Calculated properties

bare TiN(100) surface, reaction [C6H5N]H* + TiBr4 → [C6H5N]TiBr3* + HBr at a full inhibitor layer of aniline (bound by aniline → C6H6N* + ½ H2; 4.5 per nm²), less one molecule per cell,, 1.78 nm² periodic slab model | r2SCAN+rVV10 (remark: not checked against measurements) | E(separated products) − E(separated reactants): -0.93 eV
amorphous SiO2 with 4.1 OH per nm², reaction O-H* + Ta(NtBu)(NMe2)3 → O-Ta(NHtBu)(NMe2)3* (Ta(NtBu)(NMe2)3 = (tert-butylimido)tris(dimethylamido)tantalum) at a full inhibitor layer of (dimethylamino)trimethylsilane (bound by SiMe3(NMe2) + H* → SiC3H9* + C2H7N; 2.8 per nm²), less one molecule per cell,, 1.45 nm² cell | optB88-vdW//r2SCAN+rVV10 (remark: not checked against measurements; one patch of a glass that a learned potential made; the slab has a lower form) | reaction energy to the adsorbed products, relative to the separated reactants: -1.53 eV